Task: estimate the LDA result for Mg4Zn3O7 (R-3m) (remark: doubtful: it includes the strain energy of another functional's geometry).
Answer: E_f -2.29 eV atom⁻¹

Q: What does LDA give for silica (SiO2) (No. 182) (-1.2% biaxial strain in the (10-10) plane)?
A: The strain energy per atom is -4.182 meV per atom and the average in-plane normal stress (+ tensile, − compressive) is 1.165 GPa.

Q: What does GFN1-xTB (tight binding) give for GeSi3C (No. 160)?
A: The average volume per atom is 18.3 Å³/atom.

Task: estimate the GGA-PBE result for ordered Ge0.1Si0.9 (No. 160) (-1% uniaxial strain along [1-100]).
Answer: CBM effective mass 0.27 m_e

Task: estimate the PET-OMat-S (machine-learned potential) result for MgSc4CdAl2 (R-3m).
Answer: incompressibility 67 GPa

Task: estimate the LDA result for FeCo7 (P4/mmm) (-1.5% uniaxial strain along [100]).
Answer: net magnetic moment μ 1.62 μB per atom

Task: estimate the GGA-PBE result for YBiV2O8 (No. 82).
Answer: CBM effective mass 2.23 m_e

Q: What does GGA-PBEsol give for VSn3O8 (No. 3)?
A: The average volume per atom is 11.4 Å³/atom.

Task: estimate the HSE result for ScInAl2N4 (P3m1).
Answer: calculated E_g 2.71 eV

Q: What does PBE+D3(BJ) give for TaMoS2Se2 (No. 187) (-1.2% biaxial strain in the (0001) plane) (remark: without LO-TO splitting)?
A: The top zone-centre optical mode is 393 cm^-1.

Q: What does GGA-PBE give for Hg2ZnTe3 (C2)?
A: The CBM effective mass is 0.23 m_e.

Task: estimate the GW (G0W0 from PBEsol) result for sodium iodide (NaI) (No. 221).
Answer: calculated E_g 4.08 eV
Experiment gives NaI (Fm-3m) a band gap of 5.8 eV.